Computed values

[r²SCAN+rVV10] BiPd2Sb (space group P-6m2): atomic volume = 21.3 Å^3/atom
[DFT (r2SCAN)] rhombohedral SmOF: atomic volume = 14.2 Å^3/atom
[DFT (r2SCAN)] PtSmP (space group P-6m2): atomic volume = 19.8 Å^3/atom
[r²SCAN+rVV10] CuHg2InSe4 (space group Cm): atomic volume = 26.5 Å^3/atom